| formula | symmetry | system | functional | remark | mode frequency (harmonic) [cm^-1] | harmonic frequency with the defect's H replaced by D [cm^-1] | harmonic vibrational frequency with ¹⁸O substituted for ¹⁶O at the defect O atom [cm^-1] |
|---|---|---|---|---|---|---|---|
| quartz (silica) | No. 154 | O-H pair (O_i–H_i), charge +1, C1 symmetry, local vibrational mode: the highest of 3, mainly a stretch of O-H | r2SCAN meta-GGA | rough, as the stretch pulls hard on its neighbours | 3143 | 2299 | 3132 |